Compound  Symmetry  Case  Theory  ¹¹B quadrupolar coupling constant CQ [MHz]  Site spin magnetisation (Voronoi-cell integration) [electrons]
BN  F-43m  Be on B's site next to C on N's site, charge -1, spin 1/2, about C3v symmetry, nucleus: B with 4 N at 1.56 to 1.57 Å, 2.85 Å from the atom with the most spin, mean of 3 alike  r2SCAN on HSE06 geometries  -0.11  -0.002